With DFT-HSE06, we obtain for the Ru$_5$NbTa$_2$Ti$_2$(101) surface (No. 123) (12.0 Å thick) (remark: doubtful: it includes the strain energy of another functional's geometry) a surface formation energy of 3.0 J m⁻².
With DFT-HSE06, we obtain for the (10-10) surface of Ti2Si (P63/mmc) (15.2 Å film) (remark: doubtful: it includes the strain energy of another functional's geometry) a surface formation energy of 2.6 J m⁻².